Computed values

Formula; Space group; Case; Theory; Electric field gradient V_zz at the La site [10²¹ V/m²]; EFG asymmetry parameter η at La; ¹³⁹La QCC [MHz]; Frequency of the ¹³⁹La ±5/2 ↔ ±7/2 NQR transition [MHz]
orthorhombic intermetallic LaSn2; Cmmm, No. 65; element: La; DFT-PBE; 3.87; 0.75; 19.26; 3.88